Calculated properties

Cu substituting for Al at the coincidence interface of Al3Sc(111) with two sheets of graphene, one solute atom per 0.87 nm², matched at 3:16 surface cells, rotated by 30°, graphene strained by 1.8% and 1.8% by r²SCAN+rVV10 (remark: not checked against measurements; an idealized interface, with no sites tried inside the graphene) => free-surface segregation energy from a substitutional site in bulk Al3Sc (negative if bound) (solute on the Al3Sc fracture surface) 0.48 eV